DFT results

H_i in amorphous InGaZnO4 with a low mass density of 5.24 g/cm³, number of atoms: 168, sample index: 3 by DD-PBE0 (remark: a learned potential made the glass; the activation energy is too high, to judge by measurements) → percolation barrier for migration, referenced to the deepest site, charge +1 1.30 eV